orthorhombic Ge3 Nd2 Ni1 (space group No. 44) | r2SCAN meta-GGA | formation energy -0.8 eV per atom
TlLaO2 (space group P-3m1) | r2SCAN+rVV10 | formation energy -2.6 eV per atom
cubic F6 Li1 Rb2 Y1 (space group No. 225) | r2SCAN meta-GGA | formation energy -3.6 eV per atom
orthorhombic Ba1 Pt1 (space group No. 63) | r2SCAN meta-GGA | formation energy -0.8 eV per atom
monoclinic Cu3 Rh8 Sn6 (space group No. 12), without spin polarization | r2SCAN meta-GGA | formation energy -0.3 eV per atom
Au (space group Im-3m), no spin | r2SCAN meta-GGA | formation energy 0.0 eV per atom
rhombohedral O3 Rb2 Sn2 (space group No. 166) | vdW-DF-cx | formation energy -1.5 eV per atom
tetragonal Be1 Li1 N1 (space group No. 129) | r2SCAN meta-GGA | formation energy -1.0 eV per atom